According to rev-vdW-DF2, atomic Si adsorbed on Ni-terminated δ-Ni2Si(100) (axes b < a < c) precovered with 3.8 SiCl per nm² (1.05 nm² cell) has a shortest Si–Ni bond length between adsorbate and surface of 2.33 Å and a nearest-neighbour distance from adsorbate Si to surface Si of 2.40 Å.